HSE06, as a correction to r2SCAN+rVV10 predicts that the (0 0 1) Ga3CuAs2Se2 surface in P-4m2, No. 115 has an ionization energy I from DFT-HSE06 of 5.22 eV and an E_vac − E_CBM (HSE06, most stable face) of 4.18 eV.
HSE06, as a correction to r2SCAN+rVV10 gives the (1 1 0) chalcopyrite AlLiTe2 surface an ionization energy I from DFT-HSE06 of 6.09 eV and an E_vac − E_CBM (HSE06, most stable face) of 3.15 eV.